Computed values

Compound & System & Method & Remark & Log10 of the prefactor of the reaction from the adsorbed state in s⁻¹ (250 °C) & Log10 of the rate constant of the reaction from the adsorbed state in s⁻¹ (250 °C) \\
\hline
bare TiN(100) slab & reaction Ru(dmbd)(CO)3 → Ru(CO)3* + dmbd* (Ru(dmbd)(CO)3 = tricarbonyl(2,3-dimethylbutadiene)ruthenium) at a full inhibitor layer of butanal (bound by butanal → C4H7O* + ½ H2; 5.6 per nm²), less one molecule per cell,, 1.78 nm² supercell, gas pressure 10 Pa & transition-state theory on r²SCAN+rVV10 & not checked against measurements; from a constrained structure, not a true saddle; its electronic state is in doubt; the inhibitors move aside, over an unknown barrier; with estimated vibrations & 11.1 & -28.6 \\